Computed values

r2SCAN+rVV10 predicts that a shorted capacitor of tetragonal (P4mm) BaTiO3 (001) between Pt(001) electrodes (17 cation planes thick, ending in BaO, fcc Pt strained to fit the film, abrupt single-domain model, with La in place of all the outermost cations at its top interface, polarized away from the top interface, planes counted from the interface that the polarization points away from) (remark: not checked against measurements) has a density of states at the Fermi level in cation plane 13 of 2.6e-06 per eV per cation, a density of states at the Fermi level in cation plane 14 of 0.00064 per eV per cation, a density of states at the Fermi level in cation plane 15 of 0.00013 per eV per cation, a density of states at the Fermi level in cation plane 16 of 0.0091 per eV per cation and a density of states at the Fermi level in cation plane 17 of 0.011 per eV per cation.